First-principles data

formula	symmetry	method	remark	ΔH_f [eV per atom]
Ba2CaWO6	C2/m	GGA-PBEsol	-	-2.93
Zr3VSe8	R-3m	rVV10	-	-1.09
Au2CuGa	P4/mmm	WC	-	-0.12
BaSrCa2S8	P422	HSE	-	-1.48
NiNa2CuO4	P2/m	vdW-DF	doubtful: it includes the strain energy of another functional's geometry	-1.09
Nb4Ti4Ru4Al3Ga	P-43m	GGA-PBEsol	-	-0.34
Sr2CuMnO3Se	P4/nmm	r²SCAN	-	-2.22
Ag2Cu3CoSn2	Pm	PET-OMat-S (machine-learned potential)	-	0.09